[r²SCAN] SnAgCu in Immm: average volume per atom = 18.2 Å³ per atom
[r²SCAN] Rh5Ge2As in Pbam: average volume per atom = 14.4 Å³ per atom
[r2SCAN+rVV10] Pd6Ba3Sb2As in P-3m1: average volume per atom = 25.7 Å³ per atom
[r²SCAN] ordered In0.8Ga0.2Sn in Cmmm: average volume per atom = 26.0 Å³ per atom
[r²SCAN] NaSc4F12 in I4/mmm: average volume per atom = 15.0 Å³ per atom
[r²SCAN] Ca6SbO8 in Fm-3m: average volume per atom = 14.6 Å³ per atom
[r²SCAN] MgCo2P2 in I4/mmm: average volume per atom = 12.7 Å³ per atom
[r2SCAN+rVV10] C10H8Cl4N2Re in Pc: average volume per atom = 12.8 Å³ per atom
[r²SCAN] Pd4SrP6 in C2/c: average volume per atom = 17.4 Å³ per atom
[r2SCAN+U] PuNiPb2O8 in Cmmm: average volume per atom = 13.5 Å³ per atom
[r2SCAN+rVV10] Ba2SiAsP in Pmmn: average volume per atom = 29.6 Å³ per atom
[r2SCAN+rVV10] Tl3Sc2UTe6 in C2/m: average volume per atom = 32.7 Å³ per atom